- Y3MgIr3Zn2 (space group Amm2, #38): r2SCAN average Bader volume of Y 15.0 Å3, average Bader volume of Mg 6.3 Å3, average Bader volume of Ir 30.5 Å3, average Bader volume of Zn 15.7 Å3
- Cs2PbMnBr6 (space group P-3m1, #164): r²SCAN+U+rVV10 heat of formation -1.53 eV atom⁻¹